Simulation summary

CrAl3 in P63/mmc, no. 194 / LDA / magnetic moment per atom: 0.47 μ_B/atom
Y2Sc3InN6 in Pmm2, neutral Sc-on-Y antisite (site 2 of 2), 24-atom cell, from the pure elements / r²SCAN / E_f: -0.43 eV
Ba3Sn2 in P43212, no. 96, (100)-oriented surface, film 6.5 angstroms in thickness / LDA / calculated bandgap: 0.00 eV
ordered Mg0.5Zn0.5S in I-42d, no. 122, (110)-oriented surface, film 5.9 angstroms in thickness / GGA-PBEsol / VBM depth below vacuum: 6.10 eV
BiAs3Se6 in P21/m / r²SCAN / effective mass of electrons: 0.18 m₀
monoclinic GaTe in C2/m, sheet, 1 layer / LDA / effective mass of electrons: 0.27 m₀
Ti2ZnSb3 in P-4m2, no. 115, In_Zn, substitution level 1/4 / PET-OMAD-S (machine-learned potential) / substitution energy: 0.42 eV
TiMo in Pmmn, no. 59, (010)-oriented surface, film 14.1 angstroms in thickness / r²SCAN / surface energy: 2.70 J/m²